Calculated properties

We ran r2SCAN+rVV10 on intermetallic CaMg5Cu2(010) surface (space group Immm) (12.3 Å thick layer) and found that its surface energy is 0.92 J/m².
We ran PET-MAD-S 1.6 (machine-learned potential) on Mg2NH (space group Fd-3m) and found that its Poisson's ratio (Hill average) is 0.241, its longitudinal speed of sound in a polycrystal is 7.984 km/s, its transverse speed of sound in a polycrystal is 4.666 km/s and its elastic Debye temperature is 693.4 K.
We ran HSE06 on intermetallic CePd2Al3In5 (space group Cm) and found that its magnetic moment is 0.09 μB per atom.
When a Sr atom occupying an Y lattice site (SrY) (site 1 of 2) in Y6PAs5 (space group C2/m) (on 1 of 18 sublattice sites) is calculated with BLYP, the density of states within about 0.4 eV of the Fermi level is 0.169 states/eV per atom.
We ran r2SCAN+rVV10 on a 2D form of PbAt2 (space group P63mc) (4L) and found that its ionization energy is 5.86 eV.
We ran WC on intermetallic CoIn5(100) surface (space group I4/mcm) (3.5 Å thick layer) (remark: doubtful) and found that its density of states within about 0.4 eV of the Fermi level is 0.817 states/eV per atom.
We ran LDA on a 2D form of ScTeI (space group P3m1) (2L) (remark: doubtful) and found that its ionization energy is 4.81 eV.
When Y6BSe3S2 (space group C2/m) is calculated with PBEsol, the formation energy is -1.78 eV per atom.
When VMo4Ir5 (space group P4/mmm) is calculated with SevenNet-0 (machine-learned potential), the volume is 14.9 Å³ per atom.
When a neutral missing Sc atom (VSc) (site 2 of 2) in scandium gallium aluminum nitride (Sc2GaAl2N5) (space group R3m) (40-atom host supercell) is calculated with LDA, the theoretical widest gap near the Fermi level is 1.062 eV and the theoretical gap between filled and empty levels is 0.000 eV.
When the (110) surface of Ta5Mo4Ni (space group P4/mmm) (9.0 Å film) is calculated with r2SCAN, the surface energy is 2.74 J/m².
We ran DD-r2SCANH on an Al atom occupying a B lattice site (AlB) in Sr2BN2F (space group Pnma) (with 12.5% aluminum) and found that its theoretical widest gap near the Fermi level is 4.368 eV and its theoretical gap between filled and empty levels is 4.368 eV.
When a Ga atom occupying a Zn lattice site (GaZn) in orthorhombic copper zinc silicon selenide (on 1 of 4 sublattice sites) is calculated with PBEsol, the theoretical gap between filled and empty levels is 0.000 eV and the theoretical widest gap near the Fermi level is 0.233 eV. As measured, undoped Cu2ZnSiSe4 (wurtz-stannite, Pmn21) has a band gap of 2.2 eV (300 K, indirect).
We ran r2SCAN+D3(BJ)-ATM on the (110) surface plane of tantalum iridium aluminum antimonide (Ta2Ir2AlSb) (space group I-42d) (6.4 Å thick layer) and found that its surface energy is 2.56 J/m².
When strontium nickel gold antimonide (Sr2Ni3AuSb4) (space group C222) is calculated with HSE06, the density of states within about 0.4 eV of the Fermi level is 0.379 states/eV per atom.
When a neutral missing S atom (VS) in TiPt2S2Se4 (space group P-3m1) (36 atoms per supercell, pure elements as reference) is calculated with PET-OMat-S (machine-learned potential) (remark: doubtful: it includes the strain energy of another functional's geometry), the formation energy is 1.89 eV.